Simulation summary

[DFT-PBE] AlB2P3 (P3m1), neutral antisite B on the P sublattice (B_P) (next to 4 B), 24-atom cell: average nearest-neighbor outward relaxation at the defect site = -0.146 Å, maximum host-atom displacement = 0.153 Å
[DFT-PBE] ZrTaC2 (P4/mmm), neutral Zr vacancy, 32-atom cell: average nearest-neighbor outward relaxation at the defect site = 0.028 Å, maximum host-atom displacement = 0.049 Å
[DFT-PBEsol] TiCuAl2 (P4/mmm), neutral Ti-site vacancy (V_Ti), 32-atom cell: average nearest-neighbor outward relaxation at the defect site = -0.025 Å, maximum host-atom displacement = 0.041 Å
[DFT (r2SCAN)] MgV2O6 (C2/m), neutral Mg-on-V antisite, 27-atom cell: average nearest-neighbor outward relaxation at the defect site = -0.017 Å, maximum host-atom displacement = 0.988 Å
[DFT (r2SCAN)] wurtzite AlAs (P63mc), neutral Al vacancy, 36-atom cell: average nearest-neighbor outward relaxation at the defect site = -0.045 Å, maximum host-atom displacement = 0.070 Å
[DFT-PBEsol] CdZnSi2O6 (R3), neutral Si-site vacancy (V_Si) (site 2 of 2), 40-atom cell: average nearest-neighbor outward relaxation at the defect site = 0.204 Å, maximum host-atom displacement = 0.374 Å
[DFT-PBE] HfSiO4 (I41/amd), neutral Si-on-Hf antisite, 36-atom cell: average nearest-neighbor outward relaxation at the defect site = -0.002 Å, maximum host-atom displacement = 0.341 Å
[DFT-PBE] ZrTa3C4 (P21/m), neutral C-site vacancy (V_C) (next to 5 Ta and 1 Zr), 32-atom cell: average nearest-neighbor outward relaxation at the defect site = 0.066 Å, maximum host-atom displacement = 0.086 Å
[DFT-PBE] CrFeCoSi (F-43m), neutral Co vacancy, 32-atom cell (remark: doubtful): average nearest-neighbor outward relaxation at the defect site = -0.101 Å, maximum host-atom displacement = 0.140 Å
[PBE+D3(BJ)] InGa3Se3S (P3m1), neutral antisite S on the Se sublattice (S_Se) (site 1 of 3), 32-atom cell: average nearest-neighbor outward relaxation at the defect site = -0.035 Å, maximum host-atom displacement = 0.035 Å
[DFT-PBEsol] Ti2PtAu (P4/mmm), neutral antisite Pt on the Ti sublattice (Pt_Ti), 32-atom cell: average nearest-neighbor outward relaxation at the defect site = -0.001 Å, maximum host-atom displacement = 0.080 Å
[DFT-PBE] ScHf3Al12 (P4mm), neutral antisite Sc on the Hf sublattice (Sc_Hf) (site 2 of 3), 32-atom cell: average nearest-neighbor outward relaxation at the defect site = 0.001 Å, maximum host-atom displacement = 0.045 Å
[DFT (LDA)] KLaTi2O6 (P4/mmm), neutral O-site vacancy (V_O) (site 2 of 3), 40-atom cell: average nearest-neighbor outward relaxation at the defect site = 0.232 Å, maximum host-atom displacement = 0.232 Å
[DFT-PBEsol] AlInGa2P3As (Pm), neutral Ga-site vacancy (V_Ga) (next to 4 P), 32-atom cell: average nearest-neighbor outward relaxation at the defect site = -0.162 Å, maximum host-atom displacement = 0.428 Å
[DFT-PBE] maldonite (Au2Bi), neutral Au-site vacancy (V_Au), 24-atom cell: average nearest-neighbor outward relaxation at the defect site = -0.109 Å, maximum host-atom displacement = 0.118 Å
[DFT-PBE] Hf2TaNbC4 (P2/m), neutral antisite Ta on the Nb sublattice (Ta_Nb), 32-atom cell: average nearest-neighbor outward relaxation at the defect site = -0.011 Å, maximum host-atom displacement = 0.011 Å